When orthorhombic Ca3AgAu2 (Cmmm, orthorhombic) is calculated with r2SCAN, the imaginary part of the interband dielectric function at 3 eV is 5.1 and the imaginary part of the interband dielectric function at 5 eV is 4.8.

When triclinic CuBr3 (P-1, triclinic) is calculated with r2SCAN+rVV10, the imaginary part of the interband dielectric function at 0.5 eV is 54, the imaginary part of the interband dielectric function at 0.75 eV is 16, the imaginary part of the interband dielectric function at 1 eV is 10, the imaginary part of the interband dielectric function at 1.25 eV is 7.8, the imaginary part of the interband dielectric function at 1.5 eV is 7.7 and the imaginary part of the interband dielectric function at 2 eV is 7.0.

When hexagonal ScAuIn (P63/mmc, hexagonal) is calculated with r2SCAN, the imaginary part of the interband dielectric function at 0.5 eV is 55, the imaginary part of the interband dielectric function at 0.75 eV is 17, the imaginary part of the interband dielectric function at 1 eV is 16, the imaginary part of the interband dielectric function at 1.25 eV is 19, the imaginary part of the interband dielectric function at 1.5 eV is 22 and the imaginary part of the interband dielectric function at 2 eV is 18.

When SrPd3Bi2 (C2/m) is calculated with r2SCAN, the imaginary part of the interband dielectric function at 0.5 eV is 51, the imaginary part of the interband dielectric function at 0.75 eV is 35, the imaginary part of the interband dielectric function at 1 eV is 23, the imaginary part of the interband dielectric function at 1.25 eV is 25, the imaginary part of the interband dielectric function at 1.5 eV is 18 and the imaginary part of the interband dielectric function at 2 eV is 13.

We ran r2SCAN on tetragonal BaAl2Ge2 (I4/mmm, tetragonal) and found that its imaginary part of the interband dielectric function at 3 eV is 30 and its imaginary part of the interband dielectric function at 5 eV is 8.8.

We ran r2SCAN on rhombohedral Ta6C3N (R3, rhombohedral) and found that its imaginary part of the interband dielectric function at 3 eV is 15 and its imaginary part of the interband dielectric function at 5 eV is 10.

When La3CoIn (P63/mmc) is calculated with r2SCAN, the imaginary part of the interband dielectric function at 0.5 eV is 49, the imaginary part of the interband dielectric function at 0.75 eV is 50, the imaginary part of the interband dielectric function at 1 eV is 41, the imaginary part of the interband dielectric function at 1.25 eV is 43, the imaginary part of the interband dielectric function at 1.5 eV is 32 and the imaginary part of the interband dielectric function at 2 eV is 18.

We ran r2SCAN on orthorhombic Y3Pd2Ag2 (Cmmm, orthorhombic) and found that its imaginary part of the interband dielectric function at 0.5 eV is 75, its imaginary part of the interband dielectric function at 0.75 eV is 37, its imaginary part of the interband dielectric function at 1 eV is 22, its imaginary part of the interband dielectric function at 1.25 eV is 16, its imaginary part of the interband dielectric function at 1.5 eV is 14 and its imaginary part of the interband dielectric function at 2 eV is 10.

When rhombohedral Y8P3NTe4 (R-3m, rhombohedral) is calculated with r2SCAN, the imaginary part of the interband dielectric function at 0.5 eV is 8.9, the imaginary part of the interband dielectric function at 0.75 eV is 8.0, the imaginary part of the interband dielectric function at 1 eV is 7.9, the imaginary part of the interband dielectric function at 1.25 eV is 4.4, the imaginary part of the interband dielectric function at 1.5 eV is 3.9 and the imaginary part of the interband dielectric function at 2 eV is 6.1.

When tetragonal V5W4Zn (P4/mmm, tetragonal) is calculated with r2SCAN, the imaginary part of the interband dielectric function at 0.5 eV is 104, the imaginary part of the interband dielectric function at 0.75 eV is 73, the imaginary part of the interband dielectric function at 1 eV is 52, the imaginary part of the interband dielectric function at 1.25 eV is 40, the imaginary part of the interband dielectric function at 1.5 eV is 32 and the imaginary part of the interband dielectric function at 2 eV is 23.

When orthorhombic EuZrSe3 (Pnma, orthorhombic) is calculated with r2SCAN, the imaginary part of the interband dielectric function at 0.5 eV is 7.2, the imaginary part of the interband dielectric function at 0.75 eV is 3.5, the imaginary part of the interband dielectric function at 1 eV is 3.9, the imaginary part of the interband dielectric function at 1.25 eV is 1.6, the imaginary part of the interband dielectric function at 1.5 eV is 2.9 and the imaginary part of the interband dielectric function at 2 eV is 3.2.

We ran r2SCAN on orthorhombic SrPd2Ag2Al (Cmmm, orthorhombic) and found that its imaginary part of the interband dielectric function at 0.5 eV is 57, its imaginary part of the interband dielectric function at 0.75 eV is 24, its imaginary part of the interband dielectric function at 1 eV is 18, its imaginary part of the interband dielectric function at 1.25 eV is 16, its imaginary part of the interband dielectric function at 1.5 eV is 12 and its imaginary part of the interband dielectric function at 2 eV is 15.

When orthorhombic Zr5Al2Te2 (Cmce, orthorhombic) is calculated with r2SCAN, the imaginary part of the interband dielectric function at 0.5 eV is 66, the imaginary part of the interband dielectric function at 0.75 eV is 44, the imaginary part of the interband dielectric function at 1 eV is 32, the imaginary part of the interband dielectric function at 1.25 eV is 25, the imaginary part of the interband dielectric function at 1.5 eV is 21 and the imaginary part of the interband dielectric function at 2 eV is 16.

When orthorhombic LuNiH4 (Cmcm, orthorhombic) is calculated with r2SCAN, the imaginary part of the interband dielectric function at 0.5 eV is 8.3, the imaginary part of the interband dielectric function at 0.75 eV is 13, the imaginary part of the interband dielectric function at 1 eV is 12, the imaginary part of the interband dielectric function at 1.25 eV is 10, the imaginary part of the interband dielectric function at 1.5 eV is 9.6 and the imaginary part of the interband dielectric function at 2 eV is 5.2.

When monoclinic Y6As3PS2 (C2/m, monoclinic) is calculated with r2SCAN, the imaginary part of the interband dielectric function at 3 eV is 7.4 and the imaginary part of the interband dielectric function at 5 eV is 8.2.

When orthorhombic CaAg2ZnIn (Imm2, orthorhombic) is calculated with r2SCAN, the imaginary part of the interband dielectric function at 3 eV is 5.5 and the imaginary part of the interband dielectric function at 5 eV is 4.1.

We ran r2SCAN on orthorhombic ZrTiN (Pmmn, orthorhombic) and found that its imaginary part of the interband dielectric function at 3 eV is 10 and its imaginary part of the interband dielectric function at 5 eV is 8.4.

When orthorhombic SbAs3 (Pmm2, orthorhombic) is calculated with r2SCAN, the imaginary part of the interband dielectric function at 0.5 eV is 80, the imaginary part of the interband dielectric function at 0.75 eV is 53, the imaginary part of the interband dielectric function at 1 eV is 41, the imaginary part of the interband dielectric function at 1.25 eV is 36, the imaginary part of the interband dielectric function at 1.5 eV is 33 and the imaginary part of the interband dielectric function at 2 eV is 25.

We ran r2SCAN on La6RuRh2Pd (R3) and found that its imaginary part of the interband dielectric function at 3 eV is 16 and its imaginary part of the interband dielectric function at 5 eV is 6.3.

We ran r2SCAN+rVV10 on monoclinic Cs2Se3S2 (C2/m, monoclinic) and found that its imaginary part of the interband dielectric function at 0.5 eV is 0.47, its imaginary part of the interband dielectric function at 0.75 eV is 1.3, its imaginary part of the interband dielectric function at 1 eV is 2.1, its imaginary part of the interband dielectric function at 1.25 eV is 2.0, its imaginary part of the interband dielectric function at 1.5 eV is 2.1 and its imaginary part of the interband dielectric function at 2 eV is 3.8.

We ran r2SCAN on orthorhombic Sr2Ag5Al5 (Amm2, orthorhombic) and found that its imaginary part of the interband dielectric function at 0.5 eV is 87, its imaginary part of the interband dielectric function at 0.75 eV is 42, its imaginary part of the interband dielectric function at 1 eV is 31, its imaginary part of the interband dielectric function at 1.25 eV is 24, its imaginary part of the interband dielectric function at 1.5 eV is 27 and its imaginary part of the interband dielectric function at 2 eV is 25.

When tetragonal SrCo2Ga2B (P4/mmm, tetragonal) is calculated with r2SCAN, the imaginary part of the interband dielectric function at 3 eV is 13 and the imaginary part of the interband dielectric function at 5 eV is 7.5.

We ran r2SCAN on Ca2Rh4GaAs3 (P-4m2) and found that its imaginary part of the interband dielectric function at 0.5 eV is 64, its imaginary part of the interband dielectric function at 0.75 eV is 54, its imaginary part of the interband dielectric function at 1 eV is 37, its imaginary part of the interband dielectric function at 1.25 eV is 31, its imaginary part of the interband dielectric function at 1.5 eV is 20 and its imaginary part of the interband dielectric function at 2 eV is 13.

We ran r2SCAN on tetragonal Au2AgGa (P4/mmm, tetragonal) and found that its imaginary part of the interband dielectric function at 0.5 eV is 57, its imaginary part of the interband dielectric function at 0.75 eV is 35, its imaginary part of the interband dielectric function at 1 eV is 25, its imaginary part of the interband dielectric function at 1.25 eV is 15, its imaginary part of the interband dielectric function at 1.5 eV is 12 and its imaginary part of the interband dielectric function at 2 eV is 14.

When Fe4NiRh5 (P4/mmm) is calculated with r2SCAN, the imaginary part of the interband dielectric function at 3 eV is 23 and the imaginary part of the interband dielectric function at 5 eV is 6.3.

We ran r2SCAN on hexagonal La3Rh9Sn3Si2 (P-62m, hexagonal) and found that its imaginary part of the interband dielectric function at 3 eV is 13 and its imaginary part of the interband dielectric function at 5 eV is 12.

We ran r2SCAN on hexagonal Zr3Co2NiAl3 (P-62m, hexagonal) and found that its imaginary part of the interband dielectric function at 0.5 eV is 26, its imaginary part of the interband dielectric function at 0.75 eV is 22, its imaginary part of the interband dielectric function at 1 eV is 25, its imaginary part of the interband dielectric function at 1.25 eV is 33, its imaginary part of the interband dielectric function at 1.5 eV is 33 and its imaginary part of the interband dielectric function at 2 eV is 34.

We ran r2SCAN on trigonal SrCaPt2Ga2 (P-3m1, trigonal) and found that its imaginary part of the interband dielectric function at 3 eV is 6.0 and its imaginary part of the interband dielectric function at 5 eV is 4.6.

We ran r2SCAN on monoclinic Ba3Pd2Zn4 (C2/m, monoclinic) and found that its imaginary part of the interband dielectric function at 3 eV is 7.6 and its imaginary part of the interband dielectric function at 5 eV is 3.3.

When tetragonal Sc4RuCu3 (P4/mmm, tetragonal) is calculated with r2SCAN, the imaginary part of the interband dielectric function at 0.5 eV is 46, the imaginary part of the interband dielectric function at 0.75 eV is 20, the imaginary part of the interband dielectric function at 1 eV is 13, the imaginary part of the interband dielectric function at 1.25 eV is 13, the imaginary part of the interband dielectric function at 1.5 eV is 14 and the imaginary part of the interband dielectric function at 2 eV is 11.

When monoclinic Mg3InSn2 (C2/c, monoclinic) is calculated with r2SCAN, the imaginary part of the interband dielectric function at 3 eV is 12 and the imaginary part of the interband dielectric function at 5 eV is 2.3.

When tetragonal SnBi (P4/nmm, tetragonal) is calculated with r2SCAN+rVV10, the imaginary part of the interband dielectric function at 0.5 eV is 30, the imaginary part of the interband dielectric function at 0.75 eV is 27, the imaginary part of the interband dielectric function at 1 eV is 26, the imaginary part of the interband dielectric function at 1.25 eV is 29, the imaginary part of the interband dielectric function at 1.5 eV is 37 and the imaginary part of the interband dielectric function at 2 eV is 29.